First-principles data

wurtzite AlN (space group P63mc), O on N's site next to Si on Al's site, charge -1, spin 1/2, about Cs symmetry, nucleus: Al with 4 N at 1.88 to 1.90 Å, 3.26 Å from the atom with the most spin, mean of 2 alike by DD-PBE0 on HSE06 geometries (remark: the isotropic part lacks core polarization) -> isotropic ²⁷Al hyperfine coupling a 24.3 MHz, axial ²⁷Al hyperfine coupling b (A∥ = a + 2b) 1.70 MHz
α-Al2O3, La–vacancy complex (La_Al–V_O), charge -1, spin 1/2, about C1 symmetry, nucleus: Al with 5 O at 1.85 to 2.08 Å, 2.85 Å from the atom with the most spin by r²SCAN on HSE06 geometries (remark: the isotropic part lacks core polarization) -> isotropic ²⁷Al hyperfine coupling a 240 MHz, axial ²⁷Al hyperfine coupling b (A∥ = a + 2b) 10.1 MHz